Computed values

1. W$_2$TiCN$_2$ (P$\bar{6}$m2): GGA-PBEsol bulk resistivity at room temperature 22.3 μΩ-cm
2. Ru2Ti3 (I4/mmm), on the lattice of Ru2Al3: GGA-PBEsol bulk resistivity at room temperature 9.6 μΩ-cm